Relaxed structures from a DFT study of an adatom of Si on free-standing monolayer WSi2N4

They can include metastable forms and reference structures, such as a clean host or a free molecule. Learned potentials proposed many of the starting structures, and made any amorphous part.

A slab (N144Si73W36, charge -1, net moment 1 μB), relaxed in rev-vdW-DF2:
253
Lattice="17.4433 0 0 -8.7216 15.1063 0 0 0 23" pbc="T T F"
N 15.99 0.845 6.841
N 5.81 13.425 6.841
N 8.726 13.425 6.841
N 1.454 0.839 6.859
N 4.36 0.839 6.861
N 7.268 0.839 6.861
N 10.176 0.839 6.861
N 13.082 0.839 6.859
N 0 3.358 6.856
N 2.907 3.356 6.86
N 5.814 3.356 6.86
N 8.722 3.356 6.86
N 11.629 3.356 6.86
N 14.536 3.358 6.856
N -1.454 5.876 6.857
N 1.453 5.874 6.858
N 4.361 5.874 6.859
N 7.268 5.874 6.858
N 10.175 5.874 6.859
N 13.083 5.874 6.858
N -2.907 8.393 6.858
N 0 8.393 6.858
N 2.907 8.392 6.857
N 5.814 8.392 6.857
N 8.722 8.392 6.857
N 11.629 8.392 6.857
N -4.36 10.91 6.857
N -1.454 10.91 6.858
N 1.453 10.91 6.858
N 4.36 10.909 6.856
N 7.268 10.91 6.857
N 10.176 10.909 6.856
N -5.813 13.427 6.857
N -2.907 13.428 6.86
N 0 13.428 6.86
N 2.906 13.427 6.857
Si 7.268 14.267 7.334
Si -0.002 1.677 7.365
Si 2.905 1.677 7.366
Si 5.813 1.677 7.364
Si 8.723 1.677 7.364
Si 11.631 1.677 7.366
Si 14.538 1.677 7.365
Si -1.454 4.195 7.361
Si 1.452 4.195 7.363
Si 4.36 4.195 7.363
Si 7.268 4.195 7.363
Si 10.176 4.195 7.363
Si 13.084 4.195 7.363
Si -2.907 6.714 7.361
Si 0 6.714 7.361
Si 2.907 6.714 7.362
Si 5.814 6.714 7.362
Si 8.722 6.714 7.362
Si 11.629 6.714 7.362
Si -4.361 9.232 7.362
Si -1.454 9.232 7.362
Si 1.454 9.232 7.362
Si 4.361 9.233 7.362
Si 7.268 9.234 7.362
Si 10.175 9.233 7.362
Si -5.816 11.75 7.362
Si -2.908 11.749 7.363
Si 0.001 11.749 7.363
Si 2.908 11.75 7.362
Si 5.815 11.751 7.364
Si 8.721 11.751 7.364
Si -7.27 14.266 7.366
Si -4.363 14.266 7.365
Si -1.454 14.267 7.364
Si 1.456 14.266 7.365
Si 4.363 14.266 7.366
N -0.003 1.68 9.102
N 2.906 1.677 9.106
N 5.814 1.677 9.105
N 8.722 1.677 9.105
N 11.63 1.677 9.106
N 14.539 1.68 9.102
N -1.454 4.199 9.101
N 1.453 4.195 9.103
N 4.361 4.195 9.104
N 7.268 4.195 9.104
N 10.176 4.195 9.104
N 13.083 4.195 9.103
N -2.907 6.715 9.102
N 0 6.715 9.102
N 2.907 6.714 9.102
N 5.815 6.713 9.103
N 8.721 6.713 9.103
N 11.629 6.714 9.102
N -4.36 9.232 9.102
N -1.454 9.232 9.103
N 1.453 9.232 9.102
N 4.361 9.232 9.102
N 7.268 9.231 9.102
N 10.175 9.232 9.102
N -5.814 11.749 9.102
N -2.907 11.749 9.104
N 0 11.749 9.104
N 2.906 11.749 9.102
N 5.813 11.752 9.101
N 8.723 11.752 9.101
N -7.27 14.264 9.103
N -4.363 14.267 9.105
N -1.454 14.267 9.105
N 1.456 14.267 9.105
N 4.363 14.264 9.103
N 7.268 14.267 9.064
W 5.813 -0.001 10.358
W 8.723 -0.001 10.358
W -1.454 2.518 10.354
W 1.451 2.515 10.359
W 4.359 2.516 10.358
W 7.268 2.516 10.358
W 10.177 2.516 10.358
W 13.085 2.515 10.359
W -2.907 5.035 10.356
W 0 5.035 10.356
W 2.906 5.035 10.356
W 5.814 5.035 10.356
W 8.722 5.035 10.356
W 11.63 5.035 10.356
W -4.361 7.554 10.356
W -1.454 7.554 10.356
W 1.454 7.554 10.356
W 4.361 7.554 10.355
W 7.268 7.554 10.356
W 10.175 7.554 10.355
W -5.815 10.071 10.356
W -2.908 10.071 10.357
W 0 10.071 10.357
W 2.908 10.071 10.356
W 5.816 10.074 10.355
W 8.72 10.074 10.355
W -4.363 12.588 10.357
W -1.454 12.588 10.357
W 1.455 12.588 10.357
W 4.363 12.589 10.357
W 7.268 12.619 10.352
W 10.173 12.589 10.356
W -5.821 15.104 10.36
W 2.914 15.105 10.36
W 5.841 15.091 10.352
W 8.695 15.091 10.352
N -0.016 1.668 11.612
N 2.905 1.677 11.612
N 5.814 1.677 11.611
N 8.722 1.677 11.611
N 11.631 1.677 11.612
N 14.552 1.668 11.612
N -1.454 4.199 11.608
N 1.455 4.198 11.609
N 4.361 4.196 11.609
N 7.268 4.196 11.61
N 10.176 4.196 11.609
N 13.082 4.198 11.609
N -2.908 6.715 11.609
N 0 6.715 11.609
N 2.908 6.714 11.608
N 5.814 6.714 11.608
N 8.722 6.714 11.608
N 11.628 6.714 11.608
N -4.361 9.232 11.609
N -1.454 9.232 11.61
N 1.454 9.232 11.609
N 4.361 9.23 11.607
N 7.268 9.233 11.609
N 10.175 9.23 11.607
N -5.814 11.748 11.609
N -2.907 11.749 11.61
N 0 11.749 11.61
N 2.907 11.748 11.609
N 5.819 11.76 11.61
N 8.717 11.76 11.61
N -7.287 14.261 11.617
N -4.362 14.266 11.61
N -1.454 14.266 11.61
N 1.455 14.266 11.611
N 4.379 14.261 11.617
N 7.268 14.27 11.552
Si 0.003 1.681 13.341
Si 14.533 1.68 13.341
Si 4.363 9.236 13.349
Si 10.173 9.236 13.348
Si 5.826 11.765 13.345
Si 8.71 11.766 13.345
Si 2.9 1.673 13.354
Si 5.812 1.676 13.353
Si 8.724 1.676 13.353
Si 11.636 1.673 13.354
Si -1.454 4.196 13.351
Si 1.454 4.199 13.351
Si 4.359 4.195 13.352
Si 7.268 4.195 13.352
Si 10.177 4.195 13.352
Si 13.082 4.199 13.351
Si -2.908 6.715 13.352
Si 0 6.715 13.352
Si 2.908 6.716 13.351
Si 5.815 6.715 13.35
Si 8.721 6.715 13.35
Si 11.628 6.717 13.351
Si -4.363 9.235 13.352
Si -1.454 9.234 13.352
Si 1.456 9.235 13.352
Si 7.268 9.237 13.351
Si -5.823 11.753 13.353
Si -2.91 11.751 13.353
Si 0.003 11.751 13.353
Si 2.916 11.753 13.353
Si -7.305 14.26 13.357
Si -4.37 14.265 13.352
Si -1.454 14.266 13.353
Si 1.463 14.265 13.352
Si 4.397 14.26 13.357
N 0.005 3.365 13.846
N 14.531 3.365 13.846
N 4.365 10.908 13.845
N 10.171 10.908 13.844
N -5.822 13.431 13.848
N 2.915 13.431 13.848
N 1.446 0.838 13.853
N 4.358 0.838 13.854
N 7.268 0.839 13.854
N 10.178 0.838 13.854
N 13.09 0.838 13.853
N 2.907 3.356 13.853
N 5.814 3.356 13.853
N 8.722 3.356 13.853
N 11.629 3.356 13.853
N -1.454 5.878 13.853
N 1.456 5.879 13.853
N 4.361 5.874 13.852
N 7.268 5.874 13.852
N 10.175 5.874 13.852
N 13.081 5.879 13.853
N -2.908 8.395 13.853
N 0.001 8.395 13.853
N 2.909 8.393 13.852
N 5.815 8.392 13.851
N 8.721 8.392 13.851
N 11.627 8.394 13.852
N -4.363 10.912 13.853
N -1.454 10.912 13.854
N 1.456 10.912 13.853
N 7.268 10.91 13.856
N -2.909 13.429 13.854
N 0.002 13.429 13.854
N 5.794 13.396 13.938
N 8.742 13.397 13.939
N 15.99 0.917 13.965
Si 7.267 14.226 14.48
Si 15.991 0.688 16.159

A slab (N144Si73W36, charge -2, net moment 2 μB), relaxed in rev-vdW-DF2:
253
Lattice="17.4433 0 0 -8.7216 15.1063 0 0 0 23" pbc="T T F"
N 1.454 0.839 6.429
N 4.36 0.839 6.43
N 7.268 0.839 6.43
N 10.176 0.839 6.43
N 13.082 0.839 6.429
N 15.99 0.846 6.408
N 0 3.358 6.428
N 2.907 3.357 6.43
N 5.814 3.357 6.43
N 8.722 3.357 6.43
N 11.629 3.357 6.43
N 14.536 3.358 6.428
N -1.454 5.875 6.429
N 1.454 5.875 6.429
N 4.361 5.875 6.43
N 7.268 5.875 6.43
N 10.175 5.875 6.43
N 13.082 5.875 6.429
N -2.907 8.392 6.429
N 0 8.392 6.429
N 2.907 8.392 6.429
N 5.815 8.393 6.43
N 8.721 8.393 6.43
N 11.629 8.392 6.429
N -4.36 10.91 6.428
N -1.454 10.91 6.429
N 1.453 10.91 6.428
N 4.36 10.909 6.428
N 7.268 10.91 6.429
N 10.176 10.909 6.427
N -5.813 13.427 6.427
N -2.907 13.428 6.429
N 0 13.428 6.429
N 2.906 13.427 6.428
N 5.809 13.425 6.408
N 8.727 13.425 6.408
Si -0.003 1.677 6.945
Si 2.904 1.677 6.944
Si 5.813 1.678 6.941
Si 8.723 1.678 6.941
Si 11.632 1.677 6.944
Si 14.539 1.677 6.945
Si -1.454 4.194 6.942
Si 1.451 4.195 6.942
Si 4.359 4.195 6.941
Si 7.268 4.196 6.94
Si 10.177 4.195 6.941
Si 13.085 4.195 6.942
Si -2.907 6.713 6.94
Si 0 6.713 6.94
Si 2.907 6.714 6.94
Si 5.814 6.716 6.941
Si 8.722 6.716 6.941
Si 11.629 6.714 6.94
Si -4.361 9.232 6.94
Si -1.454 9.232 6.94
Si 1.454 9.232 6.94
Si 4.361 9.234 6.942
Si 7.268 9.235 6.944
Si 10.175 9.234 6.942
Si -2.908 11.749 6.94
Si 0.001 11.749 6.94
Si -5.816 11.75 6.942
Si 2.909 11.75 6.942
Si 5.815 11.753 6.945
Si 8.721 11.753 6.945
Si -7.271 14.266 6.945
Si -4.363 14.266 6.942
Si -1.454 14.266 6.94
Si 1.456 14.266 6.942
Si 4.364 14.266 6.945
Si 7.268 14.267 6.908
N 7.268 14.267 8.632
N -0.003 1.679 8.677
N 2.906 1.678 8.68
N 5.814 1.678 8.678
N 8.722 1.678 8.678
N 11.63 1.678 8.68
N 14.539 1.679 8.677
N -1.454 4.197 8.678
N 1.452 4.195 8.679
N 4.36 4.196 8.678
N 7.268 4.196 8.678
N 10.176 4.196 8.678
N 13.084 4.195 8.679
N -2.907 6.714 8.678
N 0 6.714 8.678
N 2.907 6.714 8.678
N 5.815 6.715 8.678
N 8.722 6.715 8.678
N 11.63 6.714 8.678
N -4.36 9.232 8.678
N -1.454 9.232 8.677
N 1.453 9.232 8.678
N 4.361 9.233 8.679
N 7.268 9.233 8.681
N 10.175 9.233 8.679
N -5.814 11.749 8.678
N -2.907 11.749 8.678
N 0 11.749 8.678
N 2.906 11.749 8.678
N 5.812 11.752 8.677
N 8.724 11.752 8.677
N -7.269 14.264 8.677
N -4.362 14.267 8.679
N -1.454 14.266 8.678
N 1.455 14.267 8.679
N 4.362 14.264 8.677
W 5.813 -0.001 9.932
W 8.723 -0.001 9.932
W 1.449 2.513 9.936
W 4.358 2.516 9.933
W 7.268 2.517 9.932
W 10.178 2.516 9.933
W 13.087 2.513 9.936
W 15.99 2.514 9.935
W -2.906 5.034 9.933
W -0.001 5.034 9.933
W 2.905 5.035 9.932
W 5.814 5.036 9.932
W 8.722 5.036 9.932
W 11.631 5.035 9.932
W -4.36 7.553 9.932
W -1.454 7.553 9.932
W 1.453 7.553 9.932
W 4.361 7.555 9.932
W 7.268 7.556 9.933
W 10.175 7.555 9.932
W -5.815 10.072 9.933
W -2.907 10.071 9.932
W 0 10.071 9.932
W 2.908 10.072 9.933
W 5.816 10.077 9.936
W 8.72 10.077 9.936
W -4.363 12.589 9.932
W -1.454 12.588 9.932
W 1.455 12.589 9.933
W 4.364 12.591 9.935
W 7.268 12.62 9.927
W 10.172 12.591 9.935
W -5.821 15.105 9.936
W 2.914 15.105 9.935
W 5.842 15.09 9.927
W 8.694 15.091 9.927
N 7.268 14.267 11.106
N -0.011 1.667 11.193
N 2.905 1.677 11.187
N 5.814 1.678 11.184
N 8.722 1.678 11.184
N 11.631 1.677 11.187
N 14.547 1.667 11.193
N -1.454 4.198 11.185
N 1.454 4.197 11.185
N 4.36 4.196 11.184
N 7.268 4.196 11.184
N 10.176 4.196 11.184
N 13.082 4.197 11.184
N -2.907 6.715 11.185
N 0 6.715 11.185
N 2.907 6.714 11.184
N 5.814 6.714 11.184
N 8.722 6.714 11.184
N 11.629 6.714 11.184
N -4.36 9.231 11.185
N -1.454 9.232 11.185
N 1.453 9.231 11.185
N 4.36 9.231 11.185
N 7.268 9.234 11.187
N 10.176 9.231 11.184
N -5.813 11.748 11.185
N -2.907 11.749 11.185
N 0 11.749 11.185
N 2.905 11.748 11.185
N 5.819 11.765 11.193
N 8.717 11.765 11.193
N -7.284 14.263 11.193
N -4.36 14.267 11.184
N -1.454 14.267 11.184
N 1.453 14.267 11.184
N 4.376 14.263 11.193
Si -0.034 1.638 12.943
Si 14.57 1.638 12.943
Si 2.891 1.669 12.932
Si 5.809 1.676 12.927
Si 8.727 1.676 12.927
Si 11.645 1.669 12.932
Si -1.454 4.181 12.933
Si 1.445 4.186 12.928
Si 4.356 4.193 12.927
Si 7.268 4.196 12.927
Si 10.18 4.193 12.927
Si 13.092 4.186 12.928
Si -2.906 6.71 12.929
Si -0.001 6.71 12.929
Si 2.906 6.715 12.928
Si 5.814 6.72 12.927
Si 8.722 6.72 12.927
Si 11.63 6.715 12.927
Si -4.364 9.234 12.928
Si -1.454 9.232 12.928
Si 1.457 9.234 12.929
Si 4.365 9.245 12.928
Si 10.171 9.245 12.928
Si 7.268 9.251 12.932
Si -5.827 11.757 12.932
Si -2.911 11.751 12.928
Si 0.004 11.751 12.928
Si 2.92 11.757 12.932
Si 5.833 11.799 12.943
Si 8.703 11.799 12.943
Si -7.32 14.258 12.943
Si -4.374 14.264 12.928
Si -1.454 14.266 12.927
Si 1.467 14.264 12.928
Si 4.413 14.258 12.943
N 1.447 0.836 13.433
N 4.358 0.839 13.428
N 7.268 0.84 13.428
N 10.178 0.839 13.428
N 13.089 0.836 13.433
N 0.001 3.35 13.421
N 2.906 3.355 13.428
N 5.814 3.357 13.428
N 8.722 3.357 13.428
N 11.63 3.355 13.428
N 14.535 3.35 13.421
N -1.454 5.872 13.429
N 1.454 5.873 13.429
N 4.361 5.875 13.428
N 7.268 5.875 13.428
N 10.175 5.875 13.428
N 13.082 5.873 13.429
N -2.908 8.392 13.429
N 0.001 8.392 13.43
N 2.909 8.393 13.429
N 5.816 8.395 13.428
N 8.72 8.395 13.428
N 11.627 8.393 13.429
N -4.363 10.911 13.429
N -1.454 10.911 13.429
N 1.456 10.911 13.429
N 4.367 10.913 13.421
N 7.268 10.917 13.433
N 10.169 10.913 13.421
N -5.82 13.432 13.421
N -2.909 13.429 13.428
N 0.001 13.429 13.428
N 2.913 13.432 13.421
N 15.99 0.851 13.523
N 5.804 13.422 13.523
N 8.733 13.422 13.523
Si 7.268 14.267 14.251
Si 7.269 14.266 16.592
